Calculated properties

At the PBEsol on HSE06 geometries level, interstitial Zr in monoclinic ZrO2 [P21/c] (charge +3, spin 1/2, about C1 symmetry, nucleus: Zr with 7 O at 2.01 to 2.36 Å and 1 Zr at 2.57 Å, 2.57 Å from the atom with the most spin) (remark: hardly checked against measurements for such a metal; the orbital term is left out, and may be large; the isotropic part lacks core polarization) shows an axial ⁹¹Zr hyperfine coupling b (A∥ = a + 2b) of -16.6 MHz.
At the r2SCAN on HSE06 geometries level, the point defect Ti_Hf in HfZrO4 [Pc] (polar orthorhombic phase, Hf and Zr in alternate (001) planes, charge +1, spin 1/2, about C1 symmetry, nucleus: Zr with 7 O at 2.03 to 2.29 Å, 2.29 Å from the atom with the most spin) (remark: hardly checked against measurements for such a metal; a lower, rearranged state exists; the isotropic part lacks core polarization; in a test radical the isotropic part was over 25% off the all-electron value) shows an axial ⁹¹Zr hyperfine coupling b (A∥ = a + 2b) of -0.69 MHz.